With HSE06, we obtain for a P vacancy near the interface of HfO2 on In-terminated InP(001) (2.0 Å into the InP from interface 2, the lower cation-terminated (001) face of InP against HfO2, at a site bonded to 4 In) (remark: one site in one model; the defect moves or rebonds away from this site) a total spin magnetic moment (q = -3) of 0.00 μ_B and a d_min(In–In) across the vacancy, q = -3 of 2.78 Å.
Calculations on an O atom (neighbours Ga at 1.84 Å (which has 4 O), Zn at 1.90 Å (3 O), Zn at 1.95 Å (4 O); 2.86 Å from the defect) at an O vacancy (charge 0; the missing O was bonded to 4 Zn; nearest metals Zn at 1.6 Å, Zn at 1.7 Å, Zn at 1.7 Å, Zn at 2.0 Å and Zn at 3.1 Å) in amorphous ternary oxide containing gallium and zinc in a mole ratio of 1 to 5 (1 eV broadening applied, energy calibrant: measured ZnO peak) with LAK with a full core hole on r2SCAN geometries (remark: not checked against measurements; a learned potential made the glass) yield an absolute height of the 1st of 3 peaks in the oxygen K-edge absorption spectrum of 0.74 Mb, a σ_peak (O K-edge, 2nd of 3 peaks) of 0.97 Mb and an O K-edge XANES peak cross-section (peak 3 of 3) of 0.51 Mb.
With rev-vdW-DF2, we obtain for Al(EtCp)(CH3)2 adsorbed on Al-terminated Ni2Al3(10-11) (remark: an adsorbate's ring lies on the surface, and has nearly left its metal) a vibrational zero-point energy change accompanying adsorption of -0.05 eV, a total net Bader charge summed over the adsorbate atoms of -1.81 e, a change in work function due to adsorption of one adsorbate per 1.93 nm² of -0.12 eV and a highest-frequency harmonic mode of the adsorbate of 3076 cm-1.
Calculations on magnesium- and tin-codoped wurtzite GaN, with 16.7% and 16.7% of cation sites occupied, respectively (cell and ions relaxed to zero stress, single Ga₃₂Mg₈Sn₈N₄₈ SQS cell) with HSE06 (remark: not checked against measurements) yield a longitudinal wave velocity along the c axis at constant electric displacement of 7.54 km s⁻¹.
With r2SCAN+rVV10, we obtain for initially clean Au(100) after adsorption of 8.9 I atoms per nm² (1.34 nm² surface cell) (remark: a rebuilt layer, which a real surface needn't reach) a number of back bonds broken in the simulation cell of 16.
With r2SCAN ΔSCF on r2SCAN+rVV10 geometries, we obtain for an O atom (bonded to C and Hf) of intact adsorbed Hf(OEt)4 on adsorbate-free Ru(0001) (adsorption density 0.63 nm⁻²) (remark: not checked against measurements) a core-level O 1s binding-energy shift (relative to O bonded to C and Hf in gaseous Hf(OEt)4, a mean over 4 such atoms, after adding the adsorbate-free surface's work function) of -0.43 eV, an initial-state part of the O 1s shift (relative to O bonded to C and Hf in gaseous Hf(OEt)4, a mean over 4 such atoms, after adding the adsorbate-free surface's work function) of 1.39 eV and a final-state (screening) part of the O 1s shift (relative to O bonded to C and Hf in gaseous Hf(OEt)4, a mean over 4 such atoms, after adding the adsorbate-free surface's work function) of -1.82 eV.
With rev-vdW-DF2 on r2SCAN+rVV10 geometries, we obtain for the reaction Si-N + H2S → Si-SH + H-N of one molecule with one Si-N bond in amorphous SiOCN with 11% H (modelled as Si40O40N18C10H14) (at one 1.74 Å bond picked as typical, with the attacked Si bonded to 2 O and 2 N, and the leaving N to 3 Si at angles of 107° and 124° to the bond) (remark: not checked against measurements; the glass is a bond-switching model) an encounter complex energy relative to the infinitely separated molecule and glass of -0.61 eV.
With HSE06, we obtain for interstitial-type O defect near the boundary of non-crystalline Al₂O₃ on non-crystalline In₃GaZn₂O₈ (2.9 Å from interface 2 inside amorphous Al₂O₃, coordinated by 2 Al + 1 In in the +2 charge state and by 2 Al + 1 Zn in the -2 state) (remark: one site in one model; its depth differs with its charge; this method missed its lab check) an isotropic O-17 hyperfine coupling constant of the atom with the largest spin density, charge state -1 of -34.1 MHz.
Calculations on a Ga atom (bonded to 5 O; to 4 O without the defect; 3.33 Å from the defect) at an O vacancy (charge +2; the missing O was bonded to 3 In; nearest metals In at 1.8 Å, In at 2.1 Å, In at 2.5 Å, In at 3.3 Å and Ga at 3.3 Å) in amorphous ternary oxide containing indium and gallium in a mole ratio of 2 to 1 with LAK on r2SCAN geometries (remark: such values missed their lab check; a learned potential made the glass; includes a lasting rearrangement of the glass) yield a ⁷¹Ga QCC (C_Q) of -15.3 MHz.
With optB86b-vdW on r2SCAN geometries, we obtain for Mo diffusion by exchange with a vacancy in cubic AlRh (Pm3̄m) (on the Rh sublattice, in a pair with one Rh vacancy) (remark: the same calculation in r2SCAN missed its lab check) an activation energy for diffusion with a frozen-in vacancy concentration of 3.40 eV.
Calculations on the surface reaction SiBr₂N(CH₃)₂_ads → SiBrN(CH₃)₂_ads + Br_ads on C54-type TiSi₂(131) terminated by both Si and Ti atoms (axis convention a < b < c) with harmonic transition-state theory on rev-vdW-DF2 (remark: this method missed its lab check on barriers; a bond is so stretched that an adsorbate may be little more than its pieces; the path may not begin at the reactant's pose) yield a log10(k_f/s⁻¹) at 200 °C of 10.9, a log10(k_f/s⁻¹) at 300 °C of 10.9 and a log10(k_f/s⁻¹) at 400 °C of 10.9.
With RPBE//rev-vdW-DF2, we obtain for SiH3CH3 adsorbed on Si-terminated Mo3Si(110) precovered with 11.1 C per nm² (1.35 nm² cell) (remark: the layer has a lower arrangement that the search missed; may include a further rebuilding of the surface; a rough estimate, and no saddle) an energy cost of forcing the molecule through the layer, with respect to the gas of 0.77 eV.
With rev-vdW-DF2//r2SCAN+rVV10, we obtain for the reaction O-W(NtBu)2(NMe2)* + H2O + H2O → O-W(NtBu)2(OH)* + HNMe2 + H2O (co-reactant's ligand exchange; following O-H* + W(NtBu)2(NMe2)2 → O-W(NtBu)2(NMe2)* + HNMe2; the grafted W is bonded to one O of the surface) on α-cristobalite SiO2(101) with 4.9 single silanols per nm² (1.63 nm² cell) (remark: r2SCAN+rVV10 missed its lab check on barriers) an activation energy from the adsorbed state of 0.29 eV, an energy of the transition state with respect to the infinitely separated reactants of -0.26 eV, a backward activation energy from the adsorbed product complex of 1.00 eV and a maximum rise in energy from any state to a later one on the full reaction and desorption profile of 1.41 eV.
Calculations on interstitial C near the interface of Al2O3 on 4H-SiC(0001) (1.1 Å into the amorphous Al2O3 from interface 1, the Si face, (0001), of 4H-SiC against Al2O3, bonded to 1 Al + 2 O at charge +2, bonded to 3 Al + 1 O at charge -2) with r2SCAN (remark: one site in one model; a metastable level in HSE06; includes a wider rearrangement of the stack; its depth differs with its charge; the same calculation in HSE06 missed its lab check) yield an E_t − E_v (0/-1), 4H-SiC of 2.21 eV.
With r2SCAN, we obtain for WSi2 (I4/mmm) (C11b structure, in tension along [111], other stresses relaxed) (remark: past the first instability in r2SCAN) an E_strain at tensile strain ε = 19.7% of 483.9 meV/atom and an E_strain at tensile strain ε = 20% of 493.8 meV/atom.
Calculations on the reaction GaCl3(g) + H* → GaCl2* + HCl(g) (exchange with a surface group; the molecule's Cl atom bonds to the surface group's H atom, and the rest of the molecule stays on the surface) at a surface P atom on H-covered InP(001)-2×2 (one H on each dimer, 1.39 nm² cell) with transition-state theory on rev-vdW-DF2//r2SCAN+rVV10 (remark: not checked against measurements; the products lie above the transition state; the saddle may be that of another motion) yield a log10 r (r in s⁻¹ per free site), from the gas phase at 1 Torr and 550 °C of 2.1, a log10 r (r in s⁻¹ per free site), from the gas phase at 1 Torr and 700 °C of 2.2, a log10 of the surface reaction rate constant in s⁻¹, starting from the adsorbed state, at 400 °C of 1.2, a log10 of the surface reaction rate constant in s⁻¹, starting from the adsorbed state, at 550 °C of 3.5 and a log10 of the surface reaction rate constant in s⁻¹, starting from the adsorbed state, at 700 °C of 5.0.
With r2SCAN+rVV10 on rescaled r2SCAN geometries, we obtain for O bound to the V vacancy in trigonal V₂N (P3̄1m) (O adjacent to 5 V and 2 N, including the cost of creating the V vacancy, relative to gas-phase O₂ and pure vanadium) (remark: not checked against measurements) an E_sol (no ZPE) of -0.71 eV and an energy of dissolution (r2SCAN ZPVE included) of -0.66 eV.
With optB88-vdW//rev-vdW-DF2, we obtain for Al(C2H5)3 adsorbed on Al-terminated D023-ZrAl3(110) (remark: the same calculation in rev-vdW-DF2 missed its lab check; some starts fell apart, so it may be short-lived) an adsorption energy ΔE_ads (exothermic negative) of -1.34 eV and a formation energy referenced to solid Al and gas-phase CH₄ and H₂ of 2.86 eV.
Calculations on the band of the symmetric Ge-H stretch of GeH3 bonded to Ge (2 modes per cell) at the reacting site after the step Ge2H6(g) → GeH3* + GeH3* (at the two atoms of one dimer (bare Ge and bare Ge)) on otherwise H-passivated Ge(001)-(2×1) surface (cell area 2.6 nm²) with PBEsol (remark: the product may have lower forms) yield an average length of the bonds undergoing the stretching vibration of 1.537 Å.
Calculations on the O atom (of those within 4 Å) whose 1s level changes most at an O vacancy (charge 0) in amorphous In-Ga-Zn-O (In:Ga:Zn = 3:2:1) with r2SCAN (remark: such values missed their lab check; a learned potential made the glass; some sites may ionize in a larger cell; some sites aren't minima in HSE06; some sites include a lasting rearrangement of the glass) yield an average of abs(C_Q) for oxygen-17 over the 7 sites where it is bound to 1 In, 1 Ga and 1 Zn of 4.88 MHz.
Calculations on Ge incorporated on the C sublattice (Ge_C) in orthorhombic Mo₂C (Pbcn) (chemical potentials bounded by the elemental phases or spontaneous vacancy formation, competing compounds not considered) with r2SCAN (remark: not checked against measurements) yield a heat of solution of bulk germanium at the Mo-rich limit of 3.79 eV and a heat of solution of bulk germanium at the C-rich limit of 4.29 eV.
With rev-vdW-DF2, we obtain for the reaction Ir(C2H4)2(Cp)* → Ir(C2H4)2* + (Cp)* on Ir(211) (remark: this method missed its lab check; the saddle has no imaginary mode on a rigid slab; it probably has a faster way to split) an E_TS − E(gas-phase reactant) of -4.90 eV.
Calculations on a single added water, H₂O or 2OH, in amorphous Ga–Zn–O (Ga:Zn = 1:2 at.) (at a site beside a void where it rests at charge 0 as two hydroxyls, with O bonded to Ga at 1.90 Å, Zn at 2.03 Å, Zn at 2.44 Å, and O bonded to Zn at 1.99 Å, Zn at 2.05 Å, Zn at 2.36 Å) with HSE06 (relaxed in HSE06) (remark: a learned potential made the glass; not checked against measurements, and a related check on crystals missed; one site in one model) yield a total energy of the two-hydroxyl configuration minus that of the molecular configuration of -0.42 eV.
With HSE06, we obtain for Mo on In's site next to a vacancy of In in bixbyite In2O3 (Ia-3) (charge +1, spin 1/2, on the In site with 6 O at a mean 2.18 Å and the In site with 6 O at a mean 2.19 Å, about C1 symmetry, nucleus: O with 4 In at 2.16 to 2.22 Å, 2.66 Å from the atom with the most spin) (remark: this charge is never the stable one) a ¹⁷O isotropic hyperfine coupling constant of -6.82 MHz, an anisotropic ¹⁷O hyperfine coupling constant b (A∥ = a + 2b) of -10.3 MHz, a spin density integrated over the atom's Voronoi cell of 0.056 electrons, a s-projected spin magnetization within the atom's PAW sphere of 0.001 electrons and a p-orbital spin population in the atom's PAW sphere of 0.052 electrons.
With DD-PBE0 on HSE06 geometries, we obtain for the La–Y complex (La_Zr–Y_Zr) in zircon (ZrSiO₄) (charge 0, spin 1, about C1 symmetry, nucleus: Zr with 8 O at 2.05 to 2.30 Å, 2.12 Å from the atom with the most spin) (remark: the defect's images may have set the spin's place) a ⁹¹Zr quadrupole coupling constant C_Q of -22.9 MHz and a spin density integrated over the atom's Voronoi cell of -0.013 electrons.
Calculations on the surface reaction CH₂C(CH)N* → CH₂CN* + CH* on η2 CuAl(001) (Al/Cu termination, b < c < a setting) with rev-vdW-DF2 (remark: this method missed its lab check; the surface itself rearranges) yield a transition-state energy relative to the adsorbed reactant of 1.42 eV.
With LAK on r2SCAN geometries, we obtain for a Zn atom (bonded to 5 O; 3.77 Å from the defect) at an O vacancy with one H 3.4 Å away (charge -1; as H on metal; the missing O was bonded to 1 Ga and 2 Zn; the metals nearest to the vacant site are Zn at 1.6 Å, Zn at 1.7 Å, Zn at 2.1 Å, Zn at 2.2 Å and Zn at 3.3 Å) in amorphous In-Ga-Zn-O (In:Ga:Zn = 1:1:4) (remark: such values missed their lab check; a learned potential made the glass; it may ionize in a larger cell; metals trap two of the electrons, and in HSE06 such forms are almost never as stable as charge +1; includes a lasting rearrangement of the glass) a QCC C_Q for Zn-67 of 19.6 MHz.
With RPBE, we obtain for P substitution for Ni at the (111) TB in MnP-type NiSi (solute coverage of one atom per 1.14 nm²) (remark: not checked against measurements) a solute binding energy at the most stable site relative to a substitutional site in bulk NiSi, negative if bound of -1.24 eV.
Calculations on a Ge atom (bonded to 3 O at 1.88 to 1.92 Å; 1.6 Å from the defect's centre; 5.1 Å into the amorphous GeO2 from the interface) at an O vacancy (charge 0; 4.9 Å into the amorphous GeO2 from the interface) in a stack of GeO₂/Ge(001) interface with r2SCAN ΔSCF on HSE06 geometries (remark: atoms' shifts narrowly missed their lab check; one small model of the interface; atoms move off their sites; without the defect, a final state kept from drawing electrons into an empty level) yield a ΔE_B(Ge 2p) relative to the same atom in the defect-free system of -2.49 eV.
Calculations on Sn on Zn's site in zinc-blende ZnSe (F-43m) (net spin 0 μB at charge +2 and 1 μB at charge +1) with HISS yield a generalized coordinate change ΔQ, charge states +2/+1 of 3.09 amu^½ Å and a largest shift in atomic position between the relaxed +2 and +1 charge states of 0.14 Å.
With r2SCAN, we obtain for the Zr–Zr complex (Zr_Hf–Zr_Hf) in monoclinic HfO₂ (total magnetic moment 0 μB for q = 0 and 1 μB for q = -1) (remark: one charge would lose its carrier to a band; such values missed their lab check) a Franck–Condon shift d_FC in charge state 0, from the geometry of charge state -1 of 0.77 eV, a Huang-Rhys parameter for charge state 0, from the relaxed geometry of charge state -1 of 17, an effective phonon frequency ħΩ for charge state 0 in the 0/-1 configuration coordinate diagram of 37 meV and an effective phonon frequency ħΩ for charge state -1 in the 0/-1 configuration coordinate diagram of 28 meV.
With rev-vdW-DF2, we obtain for MeCp-precovered Rh(111) (1.9 ligands/nm²) with adsorbed CH₃OH (surface cell area 1.57 nm²) (remark: this method missed its lab check on clean surfaces; the clean surface's cell may differ in width; it binds differently on the clean surface) a ΔE_ads relative to the clean surface (positive = weaker adsorption) of 0.15 eV.